Calculated properties

[DFT-r2SCAN] CaY₂Pt₃ (space group P4/mmm): average volume per atom = 21.2 A^3/atom
[DFT-r2SCAN] Y₃RuIr₂ (space group P-3m1): 4d orbital population per Y atom (occupied states) = 2.1, centroid of the occupied Y 4d PDOS (E_F = 0) = -2.38 eV, 4d orbital population per Ru atom (occupied states) = 7.5, centroid of the occupied Ru 4d PDOS (E_F = 0) = -1.54 eV, 5d orbital population per Ir atom (occupied states) = 8.1, centroid of the occupied Ir 5d PDOS (E_F = 0) = -2.40 eV
[DFT-r2SCAN] Ta₃InB₂ (space group P6₃/mmc): PDOS(E_F) of tantalum 5d orbitals per eV per atom of Ta = 0.55, PDOS(E_F) of indium 5s orbitals per eV per atom of In = 0.013, PDOS(E_F) of indium 5p orbitals per eV per atom of In = 0.074, PDOS(E_F) of boron 2p orbitals per eV per atom of B = 0.041
[r2SCAN+rVV10] Y₂GaBi (space group Cmcm): σ_abs/V for a small spherical nanoparticle in water at λ = 400–700 nm = 15 μm²/μm³, σ_abs/V for a small spherical nanoparticle in water at λ = 700–1350 nm = 5.7 μm²/μm³
[DFT-r2SCAN] Li₂Ag₃PuO₆ (space group C2/m): G-modulus = 24.1 GPa, modulus of elasticity = 65.5 GPa, Poisson's ratio = 0.36, crystallographic density D_x = 7.31 g/cm³, bulk modulus of elasticity = 69.0 GPa, elastic anisotropy (universal index) = 10
[DFT-HSE06] (NH₄)₃(HSO₄)(SO₄) (space group C2): calculated minimum direct band gap = 7.00 eV, calculated E_gap with SO coupling = 6.98 eV
[DFT-r2SCAN] V₃Co₃Pt₂ (space group Pmmm): PDOS(E_F) of vanadium 3d orbitals per eV per atom of V = 0.98, PDOS(E_F) of cobalt 3d orbitals per eV per atom of Co = 0.73, PDOS(E_F) of platinum 5d orbitals per eV per atom of Pt = 0.24
[DFT-r2SCAN] ErCu₄Cd (space group F-43m): average net Bader charge per Er atom = 1.57 e, average net Bader charge per Cu atom = -0.36 e, average net Bader charge per Cd atom = -0.11 e
[r2SCAN+U] NaFePO4 (space group Pnma): calculated minimum direct band gap = 3.29 eV
[r2SCAN + spin-orbit coupling] Ba₂In₂Se₅ (space group Pbca): valence-band spin splitting Δ_v = 0.00 meV, valence-band spin-splitting coefficient α = 0.00 eV Å, conduction-band spin splitting = 0.00 meV, spin-splitting coefficient α for conduction electrons = 0.00 eV Å
[DFT-r2SCAN] CaZnF5 (space group C2/c): abs(C_Q) for Zn = 15.7 MHz, highest zero-field quadrupole resonance frequency of the Zn nuclei = 4.41 MHz
[DFT-HSE06] C₁₆H₁₅N₃O₃S (space group P-1): calculated minimum direct band gap = 2.84 eV, calculated E_gap with SO coupling = 2.71 eV